{"formula": "VCrCuS4", "sg": "Imma, #74", "xc": "r2SCAN", "D(EF) [per eV per atom]": 0.33}
{"formula": "GaIrBa2", "sg": "R3m, #160", "xc": "r2SCAN+rVV10", "D(EF) [per eV per atom]": 0.92}
{"formula": "Y5Te8", "sg": "C2/m", "xc": "r2SCAN+rVV10", "D(EF) [per eV per atom]": 0.41}
{"formula": "Ga2Rh4CrSc", "sg": "P4/mmm, #123", "xc": "r2SCAN", "D(EF) [per eV per atom]": 0.46}
{"formula": "ZnCuNi", "sg": "I4mm, #107", "xc": "r2SCAN", "D(EF) [per eV per atom]": 0.35}
{"formula": "AgPd8Te2", "sg": "C2/m, #12", "xc": "r2SCAN", "D(EF) [per eV per atom]": 0.46}
{"formula": "RhPd5Se12", "sg": "C2/m, #12", "xc": "r2SCAN+rVV10", "D(EF) [per eV per atom]": 0.17}
{"formula": "GaSr2Ge", "sg": "P2_1/m, #11", "xc": "r2SCAN", "D(EF) [per eV per atom]": 0.51}
{"formula": "Rh6La4O19", "sg": "I23, #197", "xc": "r2SCAN", "D(EF) [per eV per atom]": 0.28}
{"formula": "Ir2Co", "sg": "Cmcm, #63", "xc": "r2SCAN", "D(EF) [per eV per atom]": 0.78}
{"formula": "CoP4", "sg": "P2_1/c, #14", "xc": "r2SCAN", "D(EF) [per eV per atom]": 0.056}
{"formula": "Fe4TaSc", "sg": "F-43m, #216", "xc": "r2SCAN", "D(EF) [per eV per atom]": 0.59}